{"formula": "Ag3SbS4", "sg": "I-42m", "xc": "hybrid DFT (HSE06)", "E-modulus [GPa]": 37.2, "G-modulus [GPa]": 14, "bulk modulus (K) [GPa]": 48}
{"formula": "K2AgAs (potassium silver arsenide)", "sg": "Cmcm", "xc": "hybrid DFT (HSE06)", "E-modulus [GPa]": 28.3, "G-modulus [GPa]": 11, "bulk modulus (K) [GPa]": 21, "universal anisotropy index": 1.48}